{"compound": "gas-phase reaction Si(iPr)F3 → SiF3 + iPr", "method": "CCSD(T)//PBE0-D3(BJ)", "bond dissociation energy at 298 K (as an enthalpy) [kJ mol⁻¹]": 395.3}
{"compound": "gas-phase reaction CuF2 → CuF + F", "method": "PBE0-D3(BJ)", "bond dissociation energy at 298 K (as an enthalpy) [kJ mol⁻¹]": 366.4, "entropy of reaction at 298 K and 1 bar [J/(mol K)]": 129}
{"compound": "gas-phase reaction MgCp(OSiMe3) → MgCp + OSiMe3", "method": "r2SCAN-D4//PBE0-D3(BJ)", "remark": "not checked against measurements", "bond dissociation energy at 298 K (as an enthalpy) [kJ mol⁻¹]": 459.3}
{"compound": "the gas-phase reaction Te(NHtBu)2 → Te(NHtBu) + NHtBu", "method": "CCSD(T)//PBE0-D3(BJ)", "remark": "not checked against measurements", "bond dissociation energy at 298 K (as an enthalpy) [kJ mol⁻¹]": 211.7}
{"compound": "gas-phase reaction HfCl3(StBu) → HfCl3 + StBu", "method": "PBE0-D3(BJ)", "remark": "not checked against measurements", "bond dissociation energy at 298 K (as an enthalpy) [kJ mol⁻¹]": 373.5, "entropy of reaction at 298 K and 1 bar [J/(mol K)]": 175}
{"compound": "gas-phase reaction ReO3F → ReO3 + F", "method": "PBE0-D3(BJ)", "bond dissociation energy at 298 K (as an enthalpy) [kJ mol⁻¹]": 515.4, "entropy of reaction at 298 K and 1 bar [J/(mol K)]": 147}
{"compound": "gas-phase reaction SnMe2(NH2)2 → SnMe(NH2)2 + Me", "method": "PBE0-D3(BJ)", "bond dissociation energy at 298 K (as an enthalpy) [kJ mol⁻¹]": 267.1, "entropy of reaction at 298 K and 1 bar [J/(mol K)]": 164}
{"compound": "gas-phase reaction BCpMe2 → BMe2 + Cp", "method": "ωB97M-V//PBE0-D3(BJ)", "remark": "not checked against measurements", "bond dissociation energy at 298 K (as an enthalpy) [kJ mol⁻¹]": 363.9, "free energy change ΔG for the reaction at 298 K, 1 bar [kJ mol⁻¹]": 306, "free energy change ΔG for the reaction at 500 K, 1 bar [kJ mol⁻¹]": 266, "free energy change ΔG for the reaction at 700 K, 1 bar [kJ mol⁻¹]": 227}